DFT results

With r2SCAN, we obtain for Ga interstitial at the Lomer dislocation in silicon (Si) (space group #227) (Burgers vector 1/2⟨110⟩, line along ⟨110⟩, glide plane (001), core structure: 5/7 ring, one defect per 15.4 Å of line) (remark: the crystal between the cell's cores is strongly sheared) a shortest bond length of Ga at the dislocation core in the +1 charge state of 2.75 Å, a Löwdin charge on Ga at the dislocation core in charge state +1 of 0.04 e, a distance of the lowest-energy site from the dislocation core centre, charge state +1 of 1.2 Å and an excess Voronoi volume of its most stable site in the clean dislocation core, for charge state +1 of 9.2 %.